Crystal  Space group  Method  Remark  Result
rhombohedral MgGa2HfO6  R3, No. 146  HSE06+BSE  -  refractive index at 589 nm including excitonic effects 2.043
monoclinic LiVSe3  Cm, No. 8  BEEF-vdW  without LO-TO splitting  top zone-centre optical mode 398 cm⁻¹
trigonal Sc3Zn2Ga  P-3m1, No. 164  GGA-PBEsol  -  average DOS within approximately ±0.2 eV of the Fermi level 0.796 states/eV per atom; Voigt–Reuss–Hill shear modulus 48.96 GPa; polycrystalline Young's modulus (Hill) 123.3 GPa; elastic modulus C11 173.3 GPa; elastic modulus C12 51.51 GPa; elastic modulus C13 32.34 GPa
trigonal RbKCsRhH6  P3m1, No. 156  r²SCAN+D3(BJ)-ATM+SOC  -  average volume per atom 22.3 Å³ per atom
orthorhombic FePd4Au  Pmmm, No. 47  r2SCAN meta-GGA  -  average volume per atom 15.0 Å³ per atom
TiRh2In  P4/mmm  HSEsol  without LO-TO splitting  top zone-centre optical mode 288 cm⁻¹
trigonal NaSrIrH6  P3m1, No. 156  PET-MAD-S 1.6 (machine-learned potential)  -  Voigt–Reuss–Hill shear modulus 15.61 GPa; polycrystalline Young's modulus (Hill) 39.78 GPa; elastic modulus C11 87.24 GPa; elastic modulus C12 20.00 GPa; elastic modulus C13 8.12 GPa; elastic modulus C33 40.01 GPa
K2NaSb  F-43m  GGA-PBEsol  -  K_0 16 GPa